Calculations on BiFe2SbO8 (Immm) with PBEsol+U+SOC (remark: not the ground state) yield a net spin moment of 0.83 Bohr magnetons per atom.

With GGA-PBEsol, we obtain for tantalum ruthenium arsenide (TaRuAs) (F-43m) (remark: doubtful) a static εr of 31.0.

Calculations on lanthanum bismuth vanadium oxide (LaBiV2O8) (I-4m2) with PBE0 yield a calculated VBM–CBM gap of 5.16 eV.

Calculations on Sb3GaSeS3Te2 (Cm) with PET-OMAD-S+D3(BJ) (machine-learned potential) (remark: doubtful: the cells may differ in a second way, such as a distortion that only some of them made, so their differences needn't come from the stated change) yield a ΔH_mix relative to Sb3GaSe4Te2 (Cm) and Sb3GaS4Te2 (Cm) of -0.222 meV/atom.

With GFN1-xTB (tight binding), we obtain for In3PAs2 (Imm2) a Debye characteristic temperature from elastic data of 200.8 K.

With LDA, we obtain for Sr4SnSe5 (R-3m) a frequency of the lowest Γ-point optical mode (negative values denote imaginary frequencies) of 46.38 1/cm.

With HSE, we obtain for CuAu (P6/mmm) a density of states N(E) averaged over approximately EF ± 0.2 eV of 0.254 states/eV per atom.

Calculations on AuNiAgIn (F222) with vdW-DF-cx yield a density of states N(E) averaged over approximately EF ± 0.4 eV of 0.555 states/eV per atom and a ΔH_mix relative to AuAg2In (I-4m2) and AuNi2In (I-4m2) of 77.68 meV/atom.